Simulation summary

* a 5-atom Mo cluster on bare ZrN(100), lowest form found, unreacted with the surface: r2SCAN+rVV10 (remark: this method missed its lab check) binding energy per atom against isolated adatoms (positive if bound) 1.47 eV, energy to detach one atom as an isolated adatom 1.51 eV, energy per atom relative to the bulk metal 1.82 eV, binding energy per atom against free atoms (positive if bound) 4.17 eV, energy to split into adsorbed clusters of 3 and 2 atoms 2.76 eV
* a 4-atom Cu cluster on bare AlN(10-10), lowest form found, unreacted with the surface: GGA-PBEsol (remark: the same calculation in r2SCAN+rVV10 missed its lab check; the flat form isn't level) binding energy per atom against isolated adatoms (positive if bound) 0.72 eV, energy to detach one atom as an isolated adatom 0.85 eV, energy per atom relative to the bulk metal 0.96 eV, binding energy per atom against free atoms (positive if bound) 3.11 eV, energy to split into adsorbed clusters of 2 and 2 atoms 0.90 eV